Calculated properties

According to DFT (PBEsol), AlMo$_{4}$Ti (C2/m, monoclinic) ([001] axis strained uniaxially by -1.5%) has a computed band gap of 0.0 eV.
At the hybrid DFT (HSE06) level, Ga$_{4}$AsBi$_{3}$ (R3m, rhombohedral) shows a computed band gap of 0.0 eV.
According to r2SCAN+D4, CH$_{4}$N$_{2}$S (P2$_{1}$/c, monoclinic) (at a pressure of 2 GPa) has a computed band gap of 4.5 eV.
At the r2SCAN+rVV10 level, Ta5Sn3 (I4/mcm) shows a computed band gap of 0.0 eV.
At the HSE12 level, WC-type NbN (P-6m2) (+1.5% shear strain between [1-100] and [0001]) shows a computed band gap of 0.0 eV. In experiments on unstrained NbN (δ, cubic, Fm-3m), the band gap is 0 eV (a metal, no gap).
According to GW (G₀W₀@PBE), ferroelectric TaLiO$_{3}$ has a computed band gap of 5.3 eV. Experiment gives TaLiO3 (R3c) a band gap of 4.7 eV.
According to DFT (r2SCAN), Ge$_{6}$SSe$_{4}$Te (Cm, monoclinic) (at a pressure of 3 GPa) has a computed band gap of 0.3 eV.
At the r2SCAN+rVV10 level, In$_{3}$MnSr (Pm-3m, cubic) shows a computed band gap of 0.0 eV.
According to MN12-SX, Al$_{5}$Pt (P-3m1, trigonal) has a computed band gap of 0.0 eV.
According to DFT (PBEsol), Ga$_{3}$Ir$_{2}$Mg$_{2}$ (C2/m, monoclinic) (-2.4% biaxial strain parallel to (001)) has a computed band gap of 0.0 eV.
According to DFT (PBEsol), Mg2SbAs3 (Cmc21) has a computed band gap of 0.5 eV.
At the PBEsol+DMFT level, Ga$_{4}$Ni$_{4}$Ru$_{3}$FeMn$_{4}$ (P-43m, cubic) ([111] axis strained uniaxially by +0.75%) shows a computed band gap of 0.0 eV.
At the hybrid DFT (HSE06) level, Cd$_{2}$Pb$_{2}$S$_{3}$Te (R3m, rhombohedral) shows a computed band gap of 1.2 eV.
At the hybrid DFT (HSE06) level, Rh$_{2}$FeSe$_{4}$ (P-1, triclinic) (remark: doubtful: the cell isn't fully relaxed) shows a computed band gap of 0.8 eV.
At the MVS level, Zn$_{2}$Cu$_{2}$Mg$_{3}$P$_{4}$ (P-3m1, trigonal) ([11-20] axis strained uniaxially by -1.6%) shows a computed band gap of 0.0 eV.
According to B3LYP, Cs2InBiI6 (R3) (+1.5% shear strain between [1-100] and [0001]) (remark: doubtful: the cells may differ in a second way, such as a distortion that only some of them made, so their differences needn't come from the stated change) has a computed band gap of 1.2 eV.
According to DFT (PBEsol), Ni$_{4}$PtRh$_{5}$ (P3m1, trigonal) ([0001] axis strained uniaxially by -1.2%) has a computed band gap of 0.0 eV.
According to hybrid DFT (HSE06), Bi$_{3}$Pd$_{8}$Sr$_{4}$Sb (Fmm2, orthorhombic) (+3% biaxial strain parallel to (010)) has a computed band gap of 0.0 eV.
According to DFT (r2SCAN), Al$_{4}$Pt$_{2}$Mo$_{2}$Ta (C222, orthorhombic) (at a pressure of 4 GPa) has a computed band gap of 0.0 eV.
At the B3LYP level, CdSnMg$_{2}$Se$_{4}$ (C2/m, monoclinic) shows a computed band gap of 1.2 eV.
According to LAK, TaHf$_{2}$Si$_{2}$ (P4/mbm, tetragonal) has a computed band gap of 0.0 eV.
According to HSE06+D3(BJ), C14H12N2S4 (P-1) has a computed band gap of 1.6 eV.
At the HSE06@PBE level, Na$_{2}$SeO$_{4}$ (Cmcm, orthorhombic) ([010] axis strained uniaxially by +1.5%) shows a computed band gap of 5.5 eV.
At the SCAN level, Ga$_{4}$TeS$_{3}$ (Pm, monoclinic) (under +1.12% shear between [100] and [010]) shows a computed band gap of 1.5 eV.